Simulation summary

| Compound | Symmetry | System | Method | Remark | Result |
|---|---|---|---|---|---|
| gaseous Ti(SiH3)(OMe)3 | - | name: trimethoxo(silyl)titanium | ωB97M-V//ωB97X-D3(BJ) | - | change in the cation's energy on relaxing from the neutral's geometry (the cation is rearranged) -2.53 eV |
| amorphous InGaZnO4 of low density (5.24 g/cm³) | - | Ga atom (bonded to 4 O; 3.51 Å from the defect) at interstitial H (charge -1; as H on metal; nearest metals Ga at 1.6 Å, Zn at 2.4 Å, Zn at 2.4 Å, Zn at 2.8 Å and In at 3.0 Å) | r2SCAN | such values missed their lab check; a learned potential made the glass; usually not the lowest form at this charge | quadrupole coupling C_Q of ⁷¹Ga 23.2 MHz; field-gradient asymmetry η 0.77 |
| β-Si3N4(0001) (NH2: 6.0 nm⁻², NH: 6.0 nm⁻²) | - | band of the N-H stretch of weakly hydrogen-bonded NH bonded to two Si (one mode per cell) at the reacting site after the step N-H* + MoF6 → N-MoF5* + HF, simulation cell of 1.5 nm² | PBEsol | such values missed their lab check in r2SCAN+rVV10; the product may have lower forms | harmonic wavenumber 3336 cm-1 |
| clean cubic TaN(100) in a distorted geometry | - | surface Ta atom (bonded to 5 N, and to C of the adsorbate; 0.6 Å below the adsorbate-free surface's top heavy atom; one of 3 alike) beside intact adsorbed aniline, 0.65 nm⁻² coverage | RPBE ΔSCF on r²SCAN+rVV10 geometries | its lab check passed, but had no case like this; the thin slab distorts; the surface is metastable, as it has a lower form; the slab is probably too thin, so it may be 0.4 eV off | core-level Ta 4f7/2 binding-energy shift (relative to the substrate's own line) -0.19 eV |
| reaction Rh(acac)(cod)(g) + 11 HCOOH(g) → Rh(s) + 24 CO(g) + 41/2 H2(g) | - | acac: acetylacetonate, cod: 1,5-cyclooctadiene | ωB97M-V with measured sublimation enthalpies | this method missed its lab check | reaction enthalpy at 298 K 19.44 eV |
| TaBr4 adsorbate on TaSi2(10-12), Si-terminated | - | - | r²SCAN+rVV10//rev-vdW-DF2 | the same calculation in rev-vdW-DF2 missed its lab check on binding energies | harmonic free energy of adsorption at 10 Pa (200 °C) -1.60 eV; harmonic free energy of adsorption at 10 Pa (300 °C) -1.31 eV; harmonic free energy of adsorption at 10 Pa (400 °C) -1.02 eV |
| cubic MgO | Fm-3m | N-for-O substitution (N_O), lowest-energy structure taken separately for each charge | DD-r²SCAN | the supercell may bias an open shell's anisotropy; not checked against measurements | slope of the formation energy with tensile biaxial strain in the (001) plane (charge 0) -49 meV/%; slope of the formation energy with tensile strain under uniaxial stress along [110] (charge 0, minimum over orientations) -45 meV/%; slope of the formation energy with tensile strain under uniaxial stress along [110] (charge 0, maximum over orientations) -1 meV/% |
| PF2 adsorbed on the Ni/Si-terminated NiSi(111) surface | - | - | rev-vdW-DF2 | - | shortest bond from adsorbate P to surface Si 2.29 Å; F-P bond length within the adsorbate 1.60 Å |
| free pair of neutral chromium and zinc atoms | - | lowest-energy electronic solution found, head-on encounter, energy as ECM | scalar-relativistic CCSD(T) | not checked against measurements | distance of closest approach (at 1 eV) 2.049 Å; distance of closest approach (at 3 eV) 1.828 Å; distance of closest approach (at 10 eV) 1.535 Å; distance of closest approach (at 100 eV) 0.974 Å; distance of closest approach (at 300 eV) 0.735 Å; distance of closest approach (at 1000 eV) 0.525 Å |
| reaction Ir(C2H4)2Cp(g) + 2 Al(C2H5)3(g) → IrAl(s) + Al(C2H5)2Cp(g) + 5 C2H4(g) + C2H6(g) + H2(g) | - | - | r²SCAN+rVV10//rev-vdW-DF2 | this method missed its lab check, putting depositions too far uphill | electronic reaction energy -0.19 eV; reaction free energy with each gas at 1 bar (200 °C) -3.78 eV; reaction free energy with each gas at 1 bar (300 °C) -4.45 eV; reaction free energy with each gas at 1 bar (400 °C) -5.10 eV |
| amorphous oxide with a metal composition of In:Ga:Zn = 1:3:6 | - | O atom (neighbours Zn at 1.90 Å (which has 3 O), Zn at 1.96 Å (4 O), Zn at 1.97 Å (4 O), Zn at 2.00 Å (4 O); 2.68 Å from the defect) at an O vacancy (charge +2; the missing O was bonded to 1 In and 2 Zn; nearest metals In at 2.1 Å, Zn at 2.3 Å, Zn at 3.0 Å, Ga at 3.3 Å and Zn at 3.4 Å) | r²SCAN with half a core hole | such values missed their lab check; a learned potential made the glass | shift of the onset of the O K-edge absorption (relative to the same atom without the defect) -0.40 eV; shift of the centroid of the O K-edge absorption (relative to the same atom without the defect) -0.23 eV |
| cubic TiC | Fm-3m | Ru-for-C substitution (Ru_C) | PBEsol on r²SCAN geometries | not checked against measurements | solution energy (against bulk Ru and diamond) 5.95 eV |
| free pair of neutral silicon and iron atoms | - | energetically lowest electronic state obtained | scalar-relativistic r²SCAN | - | highest occupied orbital energy (1.1 Å apart) -3.12 eV; highest occupied orbital energy (1.2 Å apart) -3.88 eV; highest occupied orbital energy (1.3 Å apart) -4.15 eV; highest occupied orbital energy (1.4 Å apart) -3.96 eV; highest occupied orbital energy (1.5 Å apart) -3.83 eV; highest occupied orbital energy (1.6 Å apart) -3.88 eV |
| free pair of neutral magnesium and gold atoms | - | classical trajectories on the repulsive branch of the lowest potential curve found, at the stated c.m. energy | scalar-relativistic CCSD(T) | not checked against measurements | momentum-transfer cross section (at 100 eV) 3.97 Å²; momentum-transfer cross section (at 300 eV) 2.40 Å² |
| clean Si(001)-2×1, strained by +1.5% in its plane | - | reaction Ge (second layer) + Si (top layer) → Ge (top layer) + Si (second layer) (direct exchange between the top two layers; the two bonded atoms swap places directly, with no adatom or vacancy to help), 2.44 nm² cell | transition-state theory on r²SCAN+rVV10 | not checked against measurements; a bare dimer is flat rather than buckled in some state; a higher saddle may lie on the way; on this stretched face a flat dimer may be lower | log10 of the rate constant of crossing the barrier in s⁻¹ (400 °C) 0.1; log10 of the rate constant of crossing the barrier in s⁻¹ (600 °C) 3.1; log10 of the rate constant of crossing the barrier in s⁻¹ (800 °C) 5.1; log10 of the rate constant of crossing the barrier in s⁻¹ (1000 °C) 6.4 |
| HfZrO4 | Pc | interstitial N, polar orthorhombic phase, Hf and Zr in alternate (001) planes, charge 0, spin 1/2, about C1 symmetry, nucleus: Zr with 7 O at 2.02 to 2.25 Å and 1 N at 2.89 Å, 2.89 Å from the atom with the most spin | HSE06 | the isotropic part is numerically unsure by about 3 MHz; the isotropic part lacks core polarization | isotropic ⁹¹Zr hyperfine coupling a -6.28 MHz |
| orthorhombic IrSi | Pnma | Si self-interstitial (Si_i) | r2SCAN | not checked against measurements; the perfect crystal would probably distort at 0 K; a lower path may exist; the crystal distorts easily, so it may depend on the cell | migration volume (along a) 6.6 Å³; Vineyard attempt frequency (along a) 21 THz; magnitude of the saddle's imaginary frequency (along a) 3.1 THz |
| lone Ta adatom on stepped Cu(111) at the B step (triangular microfacet) | - | - | transition-state theory on r²SCAN+rVV10 | this method missed its lab check on barriers; the adatom is metastable, as it's lower once it enters or rearranges the surface; functionals disagree on its spin | rate per path of descending the step by a hop (25 °C) 4.3e-06 s⁻¹; rate per path of descending the step by a hop (100 °C) 0.014 s⁻¹; rate per path of descending the step by a hop (250 °C) 150 s⁻¹; rate per path of descending the step by a hop (400 °C) 25000 s⁻¹ |
| amorphous oxide with a metal composition of In:Ga:Zn = 2:1:3 | - | In atom (bonded to 6 O; 2.74 Å from the defect) (the lower in coupling of 2 such) at interstitial H (charge -1; as a hydroxyl; nearest metals Zn at 2.4 Å, Ga at 2.5 Å, In at 2.7 Å, In at 2.7 Å and In at 2.7 Å) | HSE06 on r²SCAN geometries | such values missed their lab check, which had only other elements; a learned potential made the glass; metals trap two of the electrons, and in HSE06 such forms are almost never as stable as charge +1; includes a lasting rearrangement of the glass | quadrupole coupling C_Q of ¹¹⁵In -217 MHz |
| amorphous oxide with a metal composition of In:Ga:Zn = 3:1:1 | - | In atom (neighbours O at 2.07, 2.14, 2.14, 2.21 and 2.27 Å; nearest metal Ga at 2.98 Å; 2.26 Å from the defect) at an O vacancy (charge +1; the missing O was bonded to 3 In and 1 Zn; nearest metals In at 2.1 Å, In at 2.3 Å, Zn at 2.6 Å, In at 2.7 Å and Zn at 2.9 Å) | LAK on r²SCAN geometries | not checked against measurements; a learned potential made the glass; it may ionize in a larger cell; the isotropic part lacks core polarization; this form is never the stable one in HSE06 | isotropic ¹¹⁵In hyperfine coupling 996 MHz; principal ¹¹⁵In hyperfine value (smallest in size) 971 MHz; principal ¹¹⁵In hyperfine value (middle in size) 973 MHz; principal ¹¹⁵In hyperfine value (largest in size) 1045 MHz |
| α-quartz SiO2 | P3221 | C-for-Si substitution neighboring a Na interstitial (C_Si–Na_i), charge +1, atom: C with 4 O at 1.36 to 1.43 Å, part of the defect | r2SCAN | - | Bader charge of C (ground state) 2.31 e |
| the aqueous cleavage of the Si-N bond of Si(OH)3-NHSi(OH)3 (a cluster model of silicon nitride) by water (helped by H3PO4) | - | 3 further explicit waters, etchant at 1 mol/L, associative path | PBE0-D3(BJ)/SMD//B3LYP-D4 | this method missed its lab check; ωB97M-V's Si-N barriers are far below those from measured etch rates | Gibbs energy barrier at 25 °C (largest rise from the reactants or any minimum reached first) 43.2 kJ/mol; log10 of the Eyring rate per bond in s⁻¹ (25 °C, 1 mol/L of etchant) 5.2 |
| TiBr(a) → Ti(a) + Br(a) dissociation step on the Al-terminated Al3Ti(110) facet | - | - | rev-vdW-DF2 | the saddle has no imaginary mode on a rigid slab; the program warned about an electronic state | Ti-Br distance in the transition state (breaking bond) 4.88 Å; net Bader charge on the adsorbate in the transition state -0.38 e; zero-point correction to the forward barrier -0.01 eV |
| Al(C2H5)2F adsorbed on Al-terminated γ-TiAl(110) | - | - | r²SCAN+rVV10//rev-vdW-DF2 | the same calculation in rev-vdW-DF2 missed its lab check on binding energies; the slab's lower magnetic state isn't used | harmonic free energy of adsorption at 10 Pa (200 °C) -0.41 eV; harmonic free energy of adsorption at 10 Pa (300 °C) -0.12 eV; harmonic free energy of adsorption at 10 Pa (400 °C) 0.17 eV |
| bcc-Mo(110)/H/bcc-Mo(110) with an interfacial H areal density of 7.1 nm⁻² | - | lower layer first, close-packed rows parallel | r2SCAN | an idealized interface | mean Bader charge of the interlayer's H atoms -0.55 e; shortest H-Mo distance 1.85 Å |
| reaction CoH(PF3)4(g) + SiH3CH3(g) → CoSi(s) + 4 PF3(g) + 3/2 H2(g) + CH4(g) | - | - | ωB97M-V with measured sublimation enthalpies and rev-vdW-DF2's formation energy of the solid | this method missed its lab check | reaction enthalpy at 298 K -0.74 eV |
| the reaction CHNH* → CNH* + H* on Si-terminated TiSi(210) (axes b < c < a) | - | - | optB88-vdW//rev-vdW-DF2 | not checked against measurements | reaction energy (each species adsorbed separately) 0.44 eV |
| sphalerite-type Al0.67Sc0.33N with B occupying 4.17% of the cation sublattice | - | relaxed lattice parameters and positions (zero stress), one Al30Sc16B2N48 SQS, no configurational averaging | r²SCAN+rVV10 | - | effective coordination number of Al 4.0; mean bond length of Al 1.908 Å; effective coordination number of Sc 4.0; mean bond length of Sc 2.070 Å; effective coordination number of B 3.9; mean bond length of B 1.673 Å |
| gas-phase dissociative electron attachment e⁻ + HfCl4(NCMe) → HfCl3(NCMe) + Cl⁻ | - | NCMe: acetonitrile | PBE0-D3(BJ)//ωB97X-D3(BJ) | not checked against measurements | thermochemical threshold energy at 0 K 0.98 eV |
| 4H-SiC | - | Mg-for-C substitution (Mg_C), 2a site, CN = 4 (Si), d_avg = 1.89 Å | HSE06 | - | distance from the Mg atom to its nearest neighbour, C (charge 0) 2.09 Å; displacement of the Mg atom from the lattice site (charge 0) 1.35 Å |
| amorphous In-Ga-Zn oxide (In:Ga:Zn = 2:2:1) | - | In atom (bonded to 6 O at 2.06 to 2.32 Å), defect-free, quenched sample 3 | r2SCAN | such values missed their lab check, which had only other elements; a learned potential made the glass | quadrupole coupling C_Q of ¹¹⁵In -263 MHz; field-gradient asymmetry η 0.62 |
| free pair of neutral tellurium and mercury atoms | - | different orbitals for different spins, lowest state found | scalar-relativistic r²SCAN | spin-contaminated, so the true ground state's may differ | net number of unpaired spins (0.7 Å apart) 0.00 |